Formula, Space group, System, Functional, Remark, Solute-vacancy binding energy (positive if they attract) [eV]
NV, P-6m2, "vacancy-mediated migration of cadmium, replacing vanadium, with a vanadium-site vacancy as its partner", RPBE on r²SCAN geometries, not checked against measurements; a structure wasn't relaxed in its final electronic state, 0.63
RuSi, Pm-3m, "vacancy-mediated migration of potassium, replacing ruthenium, with a ruthenium-site vacancy as its partner", RPBE on r²SCAN geometries, not checked against measurements; may not be converged with the cell's size, 0.44
AlSc, Pm-3m, "vacancy-mediated migration of silver, replacing scandium, with a scandium-site vacancy as its partner", RPBE on r²SCAN geometries, not checked against measurements, 0.08
NTa, P-6m2, "vacancy-mediated migration of bismuth, replacing tantalum, with a tantalum-site vacancy as its partner", optB86b-vdW on r²SCAN geometries, not checked against measurements; a structure wasn't relaxed in its final electronic state, 0.85
CHf, Fm-3m, "vacancy-mediated migration of nickel, replacing carbon, with a carbon-site vacancy as its partner", PBEsol on r²SCAN geometries, not checked against measurements, 0.18
AlIr, Pm-3m, "vacancy-mediated migration of vanadium, replacing aluminum, with an aluminum-site vacancy as its partner", optB86b-vdW on r²SCAN geometries, not checked against measurements, -0.01
RuTi, Pm-3m, "vacancy-mediated migration of antimony, replacing titanium, with a titanium-site vacancy as its partner", RPBE on r²SCAN geometries, not checked against measurements, 0.28
NiSi2, Fm-3m, "vacancy-mediated migration of cadmium, replacing silicon, with a silicon-site vacancy as its partner", RPBE on r²SCAN geometries, not checked against measurements, -0.18